Calculated properties

isolated neutral N–Ne atom pair, lowest electronic state found, relative to the separated-atom limit by scalar-relativistic r2SCAN (remark: not checked against measurements) => pair interaction energy at an interatomic distance of 2.2 Å 0.241 eV, pair interaction energy at an interatomic distance of 2.4 Å 0.097 eV, pair interaction energy at an interatomic distance of 2.6 Å 0.034 eV